Computed values

With r²SCAN, we obtain for ZrRh4Zn3 (P4/mmm) an ε_2 at 0.5 eV excluding the intraband (Drude) term of 31, an ε_2 at 0.75 eV excluding the intraband (Drude) term of 32, an ε_2 at 1 eV excluding the intraband (Drude) term of 25, an ε_2 at 1.25 eV excluding the intraband (Drude) term of 22, an ε_2 at 1.5 eV excluding the intraband (Drude) term of 21 and an ε_2 at 2 eV excluding the intraband (Drude) term of 21.

Calculations on Ta2Ru5Ge (Pbam) with r²SCAN yield an ε_2 at 3 eV excluding the intraband (Drude) term of 34 and an ε_2 at 5 eV excluding the intraband (Drude) term of 15.

Calculations on Fe4Co5 (I4/mmm) with r²SCAN yield an ε_2 at 3 eV excluding the intraband (Drude) term of 18 and an ε_2 at 5 eV excluding the intraband (Drude) term of 5.0.

With r²SCAN, we obtain for Y5Tl3 (P63/mcm) an ε_2 at 0.5 eV excluding the intraband (Drude) term of 39, an ε_2 at 0.75 eV excluding the intraband (Drude) term of 33, an ε_2 at 1 eV excluding the intraband (Drude) term of 21, an ε_2 at 1.25 eV excluding the intraband (Drude) term of 22, an ε_2 at 1.5 eV excluding the intraband (Drude) term of 25 and an ε_2 at 2 eV excluding the intraband (Drude) term of 19.

With r²SCAN, we obtain for CrRh4 (I4/mmm) an ε_2 at 3 eV excluding the intraband (Drude) term of 21 and an ε_2 at 5 eV excluding the intraband (Drude) term of 4.6.

With r²SCAN, we obtain for LaPdGe2 (Immm) an ε_2 at 0.5 eV excluding the intraband (Drude) term of 46, an ε_2 at 0.75 eV excluding the intraband (Drude) term of 30, an ε_2 at 1 eV excluding the intraband (Drude) term of 29, an ε_2 at 1.25 eV excluding the intraband (Drude) term of 25, an ε_2 at 1.5 eV excluding the intraband (Drude) term of 22 and an ε_2 at 2 eV excluding the intraband (Drude) term of 17.

With r²SCAN, we obtain for Mg4Pd5Sb4 (R3m) an ε_2 at 0.5 eV excluding the intraband (Drude) term of 62, an ε_2 at 0.75 eV excluding the intraband (Drude) term of 33, an ε_2 at 1 eV excluding the intraband (Drude) term of 16, an ε_2 at 1.25 eV excluding the intraband (Drude) term of 7.1, an ε_2 at 1.5 eV excluding the intraband (Drude) term of 4.0 and an ε_2 at 2 eV excluding the intraband (Drude) term of 2.3.

Calculations on Pd6SnSb (P4/mmm) with r²SCAN yield an ε_2 at 0.5 eV excluding the intraband (Drude) term of 42, an ε_2 at 0.75 eV excluding the intraband (Drude) term of 21, an ε_2 at 1 eV excluding the intraband (Drude) term of 26, an ε_2 at 1.25 eV excluding the intraband (Drude) term of 40, an ε_2 at 1.5 eV excluding the intraband (Drude) term of 48 and an ε_2 at 2 eV excluding the intraband (Drude) term of 33.

Calculations on Sr2CoHfO6 (P4/mmm) with r2SCAN+U yield an ε_2 at 0.5 eV excluding the intraband (Drude) term of 5.2, an ε_2 at 0.75 eV excluding the intraband (Drude) term of 3.1, an ε_2 at 1 eV excluding the intraband (Drude) term of 1.5, an ε_2 at 1.25 eV excluding the intraband (Drude) term of 0.93, an ε_2 at 1.5 eV excluding the intraband (Drude) term of 1.9 and an ε_2 at 2 eV excluding the intraband (Drude) term of 5.0.

With r²SCAN, we obtain for Ba2C (P4/mmm) an ε_2 at 3 eV excluding the intraband (Drude) term of 2.9 and an ε_2 at 5 eV excluding the intraband (Drude) term of 2.0.

With r²SCAN, we obtain for Ba2Mg5In5 (Pmmm) an ε_2 at 0.5 eV excluding the intraband (Drude) term of 83, an ε_2 at 0.75 eV excluding the intraband (Drude) term of 48, an ε_2 at 1 eV excluding the intraband (Drude) term of 34, an ε_2 at 1.25 eV excluding the intraband (Drude) term of 31, an ε_2 at 1.5 eV excluding the intraband (Drude) term of 29 and an ε_2 at 2 eV excluding the intraband (Drude) term of 18.

Calculations on Au5Zn4 (Immm) with r²SCAN yield an ε_2 at 0.5 eV excluding the intraband (Drude) term of 76, an ε_2 at 0.75 eV excluding the intraband (Drude) term of 62, an ε_2 at 1 eV excluding the intraband (Drude) term of 32, an ε_2 at 1.25 eV excluding the intraband (Drude) term of 18, an ε_2 at 1.5 eV excluding the intraband (Drude) term of 14 and an ε_2 at 2 eV excluding the intraband (Drude) term of 8.6.

Calculations on SrPt2GaSn (P21/m) with r²SCAN yield an ε_2 at 3 eV excluding the intraband (Drude) term of 7.9 and an ε_2 at 5 eV excluding the intraband (Drude) term of 5.6.

With r²SCAN, we obtain for Sc3Ru3Ga2B (P-62m) an ε_2 at 0.5 eV excluding the intraband (Drude) term of 38, an ε_2 at 0.75 eV excluding the intraband (Drude) term of 16, an ε_2 at 1 eV excluding the intraband (Drude) term of 19, an ε_2 at 1.25 eV excluding the intraband (Drude) term of 20, an ε_2 at 1.5 eV excluding the intraband (Drude) term of 29 and an ε_2 at 2 eV excluding the intraband (Drude) term of 21.

Calculations on La2RhAuC (P4/mmm) with r²SCAN yield an ε_2 at 0.5 eV excluding the intraband (Drude) term of 40, an ε_2 at 0.75 eV excluding the intraband (Drude) term of 19, an ε_2 at 1 eV excluding the intraband (Drude) term of 18, an ε_2 at 1.25 eV excluding the intraband (Drude) term of 22, an ε_2 at 1.5 eV excluding the intraband (Drude) term of 19 and an ε_2 at 2 eV excluding the intraband (Drude) term of 18.

With r²SCAN, we obtain for Ac2AgAu3 (Pmm2) an ε_2 at 0.5 eV excluding the intraband (Drude) term of 49, an ε_2 at 0.75 eV excluding the intraband (Drude) term of 46, an ε_2 at 1 eV excluding the intraband (Drude) term of 36, an ε_2 at 1.25 eV excluding the intraband (Drude) term of 31, an ε_2 at 1.5 eV excluding the intraband (Drude) term of 26 and an ε_2 at 2 eV excluding the intraband (Drude) term of 8.9.

With r²SCAN, we obtain for TiNi2Ga5 (I4/mmm) an ε_2 at 0.5 eV excluding the intraband (Drude) term of 33, an ε_2 at 0.75 eV excluding the intraband (Drude) term of 35, an ε_2 at 1 eV excluding the intraband (Drude) term of 33, an ε_2 at 1.25 eV excluding the intraband (Drude) term of 31, an ε_2 at 1.5 eV excluding the intraband (Drude) term of 32 and an ε_2 at 2 eV excluding the intraband (Drude) term of 28.

Calculations on Cs2TlCu2Cl6 (C2/m) with r2SCAN+U+rVV10 yield an ε_2 at 3 eV excluding the intraband (Drude) term of 0.37 and an ε_2 at 5 eV excluding the intraband (Drude) term of 1.8.

With r²SCAN, we obtain for V2AlC (R-3m) an ε_2 at 0.5 eV excluding the intraband (Drude) term of 64, an ε_2 at 0.75 eV excluding the intraband (Drude) term of 61, an ε_2 at 1 eV excluding the intraband (Drude) term of 37, an ε_2 at 1.25 eV excluding the intraband (Drude) term of 24, an ε_2 at 1.5 eV excluding the intraband (Drude) term of 22 and an ε_2 at 2 eV excluding the intraband (Drude) term of 17.

Calculations on Sc3Zr2N4 (R-3m) with r²SCAN yield an ε_2 at 0.5 eV excluding the intraband (Drude) term of 67, an ε_2 at 0.75 eV excluding the intraband (Drude) term of 27, an ε_2 at 1 eV excluding the intraband (Drude) term of 14, an ε_2 at 1.25 eV excluding the intraband (Drude) term of 21, an ε_2 at 1.5 eV excluding the intraband (Drude) term of 21 and an ε_2 at 2 eV excluding the intraband (Drude) term of 12.

Calculations on Pt2IrS6 (C2/m) with r2SCAN+rVV10 yield an ε_2 at 3 eV excluding the intraband (Drude) term of 13 and an ε_2 at 5 eV excluding the intraband (Drude) term of 4.4.

With r²SCAN, we obtain for HfTaC2 (R-3m) an ε_2 at 3 eV excluding the intraband (Drude) term of 8.3 and an ε_2 at 5 eV excluding the intraband (Drude) term of 11.

With r²SCAN, we obtain for La2Zn3In5 (Ibam) an ε_2 at 0.5 eV excluding the intraband (Drude) term of 42, an ε_2 at 0.75 eV excluding the intraband (Drude) term of 44, an ε_2 at 1 eV excluding the intraband (Drude) term of 43, an ε_2 at 1.25 eV excluding the intraband (Drude) term of 34, an ε_2 at 1.5 eV excluding the intraband (Drude) term of 29 and an ε_2 at 2 eV excluding the intraband (Drude) term of 28.

With r²SCAN, we obtain for V6FeCo (Pm-3) an ε_2 at 3 eV excluding the intraband (Drude) term of 18 and an ε_2 at 5 eV excluding the intraband (Drude) term of 11.

With r2SCAN+U, we obtain for cubic perovskite SrFeO3 (Pm-3m) an ε_2 at 3 eV excluding the intraband (Drude) term of 10 and an ε_2 at 5 eV excluding the intraband (Drude) term of 0.86.

Calculations on Ca2Pd5InAl2 (P4/mbm) with r²SCAN yield an ε_2 at 0.5 eV excluding the intraband (Drude) term of 95, an ε_2 at 0.75 eV excluding the intraband (Drude) term of 57, an ε_2 at 1 eV excluding the intraband (Drude) term of 43, an ε_2 at 1.25 eV excluding the intraband (Drude) term of 35, an ε_2 at 1.5 eV excluding the intraband (Drude) term of 20 and an ε_2 at 2 eV excluding the intraband (Drude) term of 12.

Calculations on CaPd2Bi (Pmmn) with r²SCAN yield an ε_2 at 0.5 eV excluding the intraband (Drude) term of 30, an ε_2 at 0.75 eV excluding the intraband (Drude) term of 18, an ε_2 at 1 eV excluding the intraband (Drude) term of 16, an ε_2 at 1.25 eV excluding the intraband (Drude) term of 15, an ε_2 at 1.5 eV excluding the intraband (Drude) term of 16 and an ε_2 at 2 eV excluding the intraband (Drude) term of 17.

Calculations on Sc2FeB6 (Pbam) with r²SCAN yield an ε_2 at 3 eV excluding the intraband (Drude) term of 16 and an ε_2 at 5 eV excluding the intraband (Drude) term of 8.2.

Calculations on NbNi2S3 (P21/m) with r2SCAN+rVV10 yield an ε_2 at 3 eV excluding the intraband (Drude) term of 11 and an ε_2 at 5 eV excluding the intraband (Drude) term of 4.0.

Calculations on YMnC2 (P63/mmc) with r²SCAN yield an ε_2 at 0.5 eV excluding the intraband (Drude) term of 51, an ε_2 at 0.75 eV excluding the intraband (Drude) term of 14, an ε_2 at 1 eV excluding the intraband (Drude) term of 9.4, an ε_2 at 1.25 eV excluding the intraband (Drude) term of 10, an ε_2 at 1.5 eV excluding the intraband (Drude) term of 7.0 and an ε_2 at 2 eV excluding the intraband (Drude) term of 7.0.

With r²SCAN, we obtain for Sc3Pd12Bi (P4/mmm) an ε_2 at 3 eV excluding the intraband (Drude) term of 14 and an ε_2 at 5 eV excluding the intraband (Drude) term of 7.1.

With r²SCAN, we obtain for Pt2AgAu (R-3m) an ε_2 at 3 eV excluding the intraband (Drude) term of 10 and an ε_2 at 5 eV excluding the intraband (Drude) term of 5.0.